| compound | method | remark | result |
|---|---|---|---|
| single In adatom on the Pt(111) surface | transition-state theory on RPBE with r²SCAN+rVV10's prefactor | the same calculation in r2SCAN+rVV10 missed its lab check on barriers; only a scale, as the barrier is under 3 kT | k_hop per path along the easiest direction (T = 25 °C) 8.6e+10 s⁻¹; k_hop per path along the easiest direction (T = 100 °C) 1.5e+11 s⁻¹; k_hop per path along the easiest direction (T = 250 °C) 2.9e+11 s⁻¹; k_hop per path along the easiest direction (T = 400 °C) 4.1e+11 s⁻¹ |
| a single Ti adatom on Al(111) under 1.5% of biaxial compression | transition-state theory on RPBE with r²SCAN+rVV10's prefactor | not checked against measurements | k_hop per path along the easiest direction (T = 25 °C) 2.2e+10 s⁻¹; k_hop per path along the easiest direction (T = 100 °C) 5.9e+10 s⁻¹ |
| W/Rh(111) (single adatom, 3% biaxial tensile strain) | transition-state theory on r²SCAN+rVV10 with PBEsol's prefactor | not checked against measurements; the slab's magnetism may be an artefact | k_hop per path along the easiest direction (T = 25 °C) 24000 s⁻¹; k_hop per path along the easiest direction (T = 100 °C) 1e+06 s⁻¹; k_hop per path along the easiest direction (T = 250 °C) 7.1e+07 s⁻¹; k_hop per path along the easiest direction (T = 400 °C) 7.5e+08 s⁻¹ |
| a single W adatom on Ta(110) with Ag in a quarter of its top layer | transition-state theory on RPBE with r²SCAN+rVV10's prefactor | not checked against measurements; the added element's arrangement is assumed | k_hop per path along the easiest direction (T = 25 °C) 2.9e-11 s⁻¹; k_hop per path along the easiest direction (T = 100 °C) 1.2e-06 s⁻¹; k_hop per path along the easiest direction (T = 250 °C) 0.23 s⁻¹; k_hop per path along the easiest direction (T = 400 °C) 190 s⁻¹ |
| single F adatom on bare rutile TiO2(110) | transition-state theory on HSE06//r²SCAN+rVV10 with r²SCAN+rVV10's prefactor | the same calculation in r2SCAN+rVV10 missed its lab check on barriers; it may desorb before it hops; the program warned about an electronic state; may depend on the cell and k-mesh; depends on the slab's thickness | k_hop per path along the easiest direction (T = 25 °C) 5.2e-13 s⁻¹; k_hop per path along the easiest direction (T = 100 °C) 5.3e-08 s⁻¹; k_hop per path along the easiest direction (T = 250 °C) 0.028 s⁻¹; k_hop per path along the easiest direction (T = 400 °C) 41 s⁻¹ |
| a single Au adatom on Ti(0001) under 3% of biaxial compression | transition-state theory on r²SCAN+rVV10 with PBEsol's prefactor | not checked against measurements; the clean slab's structure differs between functionals; only a scale, as the barrier is under 3 kT | k_hop per path along the easiest direction (T = 25 °C) 2.1e+11 s⁻¹; k_hop per path along the easiest direction (T = 100 °C) 3.2e+11 s⁻¹; k_hop per path along the easiest direction (T = 250 °C) 4.9e+11 s⁻¹; k_hop per path along the easiest direction (T = 400 °C) 6.3e+11 s⁻¹ |
| a single Ge adatom on monolayer MoTe2 | transition-state theory on rev-vdW-DF2 with r²SCAN+rVV10's prefactor | the same calculation in r2SCAN+rVV10 missed its lab check on barriers; functionals disagree on its spin; only a scale, as the barrier is under 3 kT | k_hop per path along the easiest direction (T = 100 °C) 2e+10 s⁻¹; k_hop per path along the easiest direction (T = 250 °C) 4.4e+10 s⁻¹; k_hop per path along the easiest direction (T = 400 °C) 6.9e+10 s⁻¹ |
| single Mo atom adsorbed on monolayer 1T-ZrS2 | transition-state theory on HSE06//r²SCAN+rVV10 with r²SCAN+rVV10's prefactor | the same calculation in r2SCAN+rVV10 missed its lab check on barriers; assumes that the spin changes freely along the path | k_hop per path along the easiest direction (T = 25 °C) 1.3e-14 s⁻¹; k_hop per path along the easiest direction (T = 100 °C) 3e-09 s⁻¹; k_hop per path along the easiest direction (T = 250 °C) 0.0039 s⁻¹; k_hop per path along the easiest direction (T = 400 °C) 9.4 s⁻¹ |
| single Pb adatom on the Pd(111) surface | transition-state theory on PBEsol | the same calculation in r2SCAN+rVV10 missed its lab check on barriers | k_hop per path along the easiest direction (T = 25 °C) 1.6e+10 s⁻¹; k_hop per path along the easiest direction (T = 100 °C) 3.7e+10 s⁻¹ |
| a single Pd adatom on Hf(0001) | transition-state theory on r²SCAN+rVV10 with PBEsol's prefactor | this method missed its lab check on barriers; the slab's magnetism may be an artefact | k_hop per path along the easiest direction (T = 25 °C) 4.1e+07 s⁻¹; k_hop per path along the easiest direction (T = 100 °C) 3.7e+08 s⁻¹; k_hop per path along the easiest direction (T = 250 °C) 4.5e+09 s⁻¹; k_hop per path along the easiest direction (T = 400 °C) 1.8e+10 s⁻¹ |
| a single Bi adatom on bare NiSi(010), in the setting Pnma, whose b is the shortest axis | transition-state theory on rev-vdW-DF2 with r²SCAN+rVV10's prefactor | the same calculation in r2SCAN+rVV10 missed its lab check on barriers; probably depends on the cell's size; the thin slab distorts; the surface is metastable, as it has a lower form | k_hop per path along the easiest direction (T = 25 °C) 42000 s⁻¹; k_hop per path along the easiest direction (T = 100 °C) 1.4e+06 s⁻¹; k_hop per path along the easiest direction (T = 250 °C) 7.1e+07 s⁻¹; k_hop per path along the easiest direction (T = 400 °C) 6.4e+08 s⁻¹ |
| single W adatom on the Cu(100) surface whose outermost layer is one-quarter Zn | transition-state theory on RPBE with r²SCAN+rVV10's prefactor | not checked against measurements; the adatom is metastable, as it's lower once it enters or rearranges the surface; functionals disagree on its spin; the added element's arrangement is assumed | k_hop per path along the easiest direction (T = 25 °C) 0.84 s⁻¹; k_hop per path along the easiest direction (T = 100 °C) 270 s⁻¹; k_hop per path along the easiest direction (T = 250 °C) 190000 s⁻¹; k_hop per path along the easiest direction (T = 400 °C) 7.4e+06 s⁻¹ |
| a single Ir adatom on Co(10-10) | transition-state theory on r²SCAN+rVV10 with RPBE's prefactor | this method missed its lab check on barriers; the search for paths was incomplete | k_hop per path along the easiest direction (T = 25 °C) 1e+10 s⁻¹; k_hop per path along the easiest direction (T = 100 °C) 3e+10 s⁻¹; k_hop per path along the easiest direction (T = 250 °C) 1e+11 s⁻¹ |
| single Ag adatom on the Ir(110) surface | transition-state theory on PBEsol | the same calculation in r2SCAN+rVV10 missed its lab check on barriers | k_hop per path along the easiest direction (T = 25 °C) 3300 s⁻¹; k_hop per path along the easiest direction (T = 100 °C) 200000 s⁻¹; k_hop per path along the easiest direction (T = 250 °C) 2e+07 s⁻¹; k_hop per path along the easiest direction (T = 400 °C) 2.7e+08 s⁻¹ |
| isolated Mg adatom on clean β-Mo2N(001) | transition-state theory on RPBE with rev-vdW-DF2's prefactor | the same calculation in r2SCAN+rVV10 missed its lab check on barriers | k_hop per path along the easiest direction (T = 25 °C) 2.3e+07 s⁻¹; k_hop per path along the easiest direction (T = 100 °C) 2.7e+08 s⁻¹; k_hop per path along the easiest direction (T = 250 °C) 4.7e+09 s⁻¹; k_hop per path along the easiest direction (T = 400 °C) 2.2e+10 s⁻¹ |
| single Ga adatom on TiN(111) with 1 ML of O occupying the sites of the next N layer | transition-state theory on r²SCAN+rVV10 | this method missed its lab check on barriers; an idealized termination; only a scale, as the barrier is under 3 kT | k_hop per path along the easiest direction (T = 25 °C) 1.9e+11 s⁻¹; k_hop per path along the easiest direction (T = 100 °C) 3e+11 s⁻¹; k_hop per path along the easiest direction (T = 250 °C) 4.8e+11 s⁻¹; k_hop per path along the easiest direction (T = 400 °C) 6.2e+11 s⁻¹ |